- Si3C2Ge (P3m1): PET-OMAD-S (machine-learned potential) ΔE_f 0.05 eV/atom
- MoReSe4 (P-6m2): DFT (LDA) (remark: doubtful: it includes the strain energy of another functional's geometry) ΔE_f -0.42 eV/atom
- TaVO4 (P-421m), spins ferromagnetic: DFT (LDA) (remark: doubtful: it includes the strain energy of another functional's geometry) ΔE_f -3.07 eV/atom
- 10H-zinc sulphide (P63mc): PET-OMat-S (machine-learned potential) ΔE_f -0.82 eV/atom; vs measured: ZnS (zincblende, F-43m): formation enthalpy -206 kJ/mol (298.15 K)
- Ta2WN3 (P-62m): DFT-r2SCAN ΔE_f -1.00 eV/atom
- zinc gallate spinel: DFT-PBE ΔE_f -1.75 eV/atom
- Ba2BiTaO6 (P21/c): vdW-DF-C09 ΔE_f -2.72 eV/atom
- HfZr2O6 (P-3m1): DFT-PBEsol ΔE_f -3.48 eV/atom
- SbGaAlP3 (Imm2): PET-MAD-S 1.6 (machine-learned potential) ΔE_f -0.13 eV/atom
- Li2TaTe2 (P-4m2): PET-OMat-S (machine-learned potential) (remark: doubtful: it relaxed to a cell whose proportions differ from the given one's by over 8%) ΔE_f -0.22 eV/atom
- Ag2SiTe3 (Cc): MACE-MPA-0 (machine-learned potential) ΔE_f -0.10 eV/atom
- Ac3Si (P63/mmc): PET-OMat-S (machine-learned potential) ΔE_f -0.05 eV/atom
- ZrTi3Ge4Si4 (C2): r²SCAN+rVV10 (remark: doubtful: it includes the strain energy of another functional's geometry) ΔE_f -0.48 eV/atom
- GaAuS3 (C2/c): DFT-PBE ΔE_f -0.19 eV/atom
- SnYSbS4 (I-4m2): PET-OMAD-S (machine-learned potential) ΔE_f -0.92 eV/atom
- SnGe2Te3 (Cm): DFT-PBEsol ΔE_f -0.15 eV/atom
- NaY3S3TeSe (P-6): revPBE (remark: doubtful: it includes the strain energy of another functional's geometry) ΔE_f -1.41 eV/atom
- NbPdGe (P4/nmm): PET-OMat-S (machine-learned potential) ΔE_f -0.29 eV/atom
- Al2NP (P3m1): PBE+D3 (remark: doubtful: it includes the strain energy of another functional's geometry) ΔE_f -0.77 eV/atom
- MgZnSe2 (P3m1): SevenNet-0 (machine-learned potential) ΔE_f -0.97 eV/atom
- MoPF (P-6m2): rev-vdW-DF2 ΔE_f -0.65 eV/atom
- Au5Cu (R32): PW91 ΔE_f 0.00 eV/atom
- TiGeO4 (P21/c): LAK (remark: doubtful: it includes the strain energy of another functional's geometry) ΔE_f -2.63 eV/atom
- NiZnTe2 (R3m): DFT-PBE (remark: doubtful: it includes the strain energy of another functional's geometry) ΔE_f -0.14 eV/atom
- W6PtAl (Pm-3): DFT-PBE (remark: doubtful: it includes the strain energy of another functional's geometry) ΔE_f -0.05 eV/atom
- Ba2Ti2N3F3 (Cm): DFT-PBE ΔE_f -2.12 eV/atom
- KAlHf2O6 (P4/mmm): MS2 (remark: doubtful: it includes the strain energy of another functional's geometry) ΔE_f -2.57 eV/atom
- SnTaSeTe3 (P3m1): rev-vdW-DF2 ΔE_f -0.16 eV/atom
- NbPdSi2 (Pmma): DFT-PBE (remark: doubtful: it includes the strain energy of another functional's geometry) ΔE_f -0.42 eV/atom
- NbMo2CN2 (P3m1): SevenNet-0 (machine-learned potential) ΔE_f -0.39 eV/atom
- ZrTa2TiSi4 (Pmmm): PET-OMat-S (machine-learned potential) ΔE_f -0.36 eV/atom
- TiHf2VO8 (Pmmm): DFT-r2SCAN (remark: doubtful: it includes the strain energy of another functional's geometry) ΔE_f -3.39 eV/atom